Calculated properties

Formula; Space group; Functional; Debye temperature from elastic wave velocities [K]
monoclinic Li2ZnSiS2Te2; C2; B3LYP; 269.2
tetragonal HfNbSn; I4mm; PBEsol; 307.7